First-principles data

## Sr2Rh (Fm-3m), (100) surface, ending in half a plane of Rh over 2 Sr
r2SCAN results
direction-averaged surface stress (tensile positive): -0.9 N/m

## Ta3Ge (I-4), (110) surface, ending in Ta over Ta, Ta and Ge
r2SCAN results
direction-averaged surface stress (tensile positive): 0.2 N/m

## cubic CSi7 (P-43m), (110)-oriented surface, top layer a half layer of Si, then Si
r2SCAN results
direction-averaged surface stress (tensile positive): 5.0 N/m

## Mg3Pd4Ga (I4/mmm), (114) surface, ending in Mg3Pd4Ga over Mg3Pd4Ga
r2SCAN results
direction-averaged surface stress (tensile positive): 1.9 N/m

## tetragonal MgSc2Si2 (P4/mbm), (100)-oriented surface, top layer a half layer of Mg, then Si
r2SCAN results
direction-averaged surface stress (tensile positive): 1.3 N/m

## monoclinic Ca2GaPd2 (C2/c), (001)-oriented surface, top layer a half layer of Ga, then Ca
r2SCAN results
direction-averaged surface stress (tensile positive): 1.1 N/m

## rhombohedral Mo3Se4 (R-3), (01-12)-oriented surface, top layer Se, then Se and Mo
r2SCAN results
direction-averaged surface stress (tensile positive): 0.1 N/m

## monoclinic MgO10Ti5 (P21/m), (001)-oriented surface, top layer 2 O, then MgO
r2SCAN results
direction-averaged surface stress (tensile positive): 1.6 N/m

## orthorhombic FeNi5 (Cmmm), (010)-oriented surface, top layer 2 Ni, then FeNi
r2SCAN results
direction-averaged surface stress (tensile positive): 1.7 N/m

## monoclinic LaNi4Y2Zn2 (C2/m), (001)-oriented surface, top layer Y, then Ni
r2SCAN results
direction-averaged surface stress (tensile positive): 0.6 N/m

## rhombohedral Cr2O8PbRb2 (R-3m), (0001)-oriented surface, top layer Rb, then 3 O
r2SCAN results
direction-averaged surface stress (tensile positive): 0.3 N/m

## orthorhombic C3V4 (Cmmm), (201)-oriented surface, top layer C3V4, then C3V4
r2SCAN results
direction-averaged surface stress (tensile positive): 3.6 N/m

## tetragonal Ir2PuSi2 (P4/nmm), (101)-oriented surface, top layer a half layer of Pu, then IrSi
r2SCAN results
direction-averaged surface stress (tensile positive): 2.4 N/m

## monoclinic Cu2Ga4Sr3 (C2/m), (20-1)-oriented surface, top layer a half layer of Sr, then Cu
r2SCAN results
direction-averaged surface stress (tensile positive): -0.2 N/m

## monoclinic N3Ti2Zr2 (C2/m), (100)-oriented surface, top layer a half layer of N, then Zr
r2SCAN results
direction-averaged surface stress (tensile positive): -0.2 N/m

## tetragonal Ge2LaRu2 (I4/mmm), (001)-oriented surface, top layer a half layer of La, then Ge
r2SCAN results
direction-averaged surface stress (tensile positive): 0.4 N/m

## tetragonal Ag2BeS4Sn (I-42m), (110)-oriented surface, top layer a half layer of Ag, then S
r2SCAN results
direction-averaged surface stress (tensile positive): 0.8 N/m

## tetragonal tungsten bronze Ba3Nb5O15, (101)-oriented surface, top layer O (out of NbO2), then Nb (out of NbO2), 2 O (out of NbO2), BaO2, NbO (out of NbO2), BaNbO3 and NbO2
r2SCAN results
direction-averaged surface stress (tensile positive): 1.0 N/m

## Pb (Fm-3m), (111) surface, ending in Pb over Pb
r2SCAN results
direction-averaged surface stress (tensile positive): -0.5 N/m

## Ni3P2 (C2/m), (001) surface, ending in NiP over Ni
r2SCAN results
direction-averaged surface stress (tensile positive): 1.5 N/m

## monoclinic AuIn5Te8 (C2), (100)-oriented surface, top layer InTe2, then Te
r2SCAN+rVV10 results
direction-averaged surface stress (tensile positive): 0.4 N/m

## monoclinic C2H10CdCl4N2 (ethylenediammonium tetrachlorocadmate) (P21/c), (001)-oriented surface, top layer HCl, then H
r2SCAN+rVV10 results
direction-averaged surface stress (tensile positive): 0.2 N/m

## cubic AsGa4Sb3 (P-43m), (100)-oriented surface, top layer a half layer of SbAs, then 2 Ga
r2SCAN+rVV10 results
direction-averaged surface stress (tensile positive): 0.9 N/m

## monoclinic Bi3InMo2O12 (C2/c), (110)-oriented surface, top layer O, then O, Mo, a half layer of O, O, O, Bi and Bi
r2SCAN results
direction-averaged surface stress (tensile positive): -0.1 N/m

## Y3Ni4B4C3 (I4/mmm), (103) surface, ending in half a plane of Y over Y and Ni
r2SCAN results
direction-averaged surface stress (tensile positive): 0.7 N/m

## rhombohedral IMo3S3 (R-3), (10-11)-oriented surface, top layer S, then I
r2SCAN results
direction-averaged surface stress (tensile positive): 0.2 N/m

## C18H30CdN4O6S2 (P-1), (111) surface, ending in 2 H over OH (out of OH2), H (out of OH2) and C
r2SCAN+rVV10 results
direction-averaged surface stress (tensile positive): 0.1 N/m

## rhombohedral Cr3InMn2Se8 (R-3m), (0001)-oriented surface, top layer a half layer of In, then Mn
r2SCAN results
direction-averaged surface stress (tensile positive): 1.1 N/m

## tetragonal C4MoTi4 (I4/m), (101)-oriented surface, top layer Ti, then C and Ti
r2SCAN results
direction-averaged surface stress (tensile positive): 0.5 N/m

## trigonal Al2Pt2Zn (P-3m1), (10-10)-oriented surface, top layer a half layer of Zn, then PtAl
r2SCAN results
direction-averaged surface stress (tensile positive): 0.7 N/m

## Y2Co2Cu (Immm), (011) surface, ending in half a plane of Cu over Co
r2SCAN results
direction-averaged surface stress (tensile positive): 1.1 N/m

## orthorhombic O9Te2V2 (Fdd2), (010)-oriented surface, top layer O, then O and V
r2SCAN results
direction-averaged surface stress (tensile positive): 0.9 N/m